DFT results

optB88-vdW gives the (010) face of orthorhombic Zn$_{3}$S$_{2}$Se (Imm2) (11.6 Å slab) an electron affinity of 4.04 eV.
PBEsol gives the (110) face of tetragonal ordered Ga$_{0.5}$Al$_{0.5}$N (P4/mmm) (10.4 Å slab) an electron affinity of 3.72 eV.
HSE06@PBE gives the (001) face of tetragonal ordered Ge$_{0.5}$Si$_{0.5}$O$_{2}$ (P$\bar{4}$2$_{1}$m) (11.2 Å slab) an electron affinity of 4.91 eV.
PBE predicts that the (11$\bar{2}$0) face of trigonal In$_{3}$NAs$_{2}$ (P3m1) (6.0 Å slab) has an electron affinity of 4.46 eV.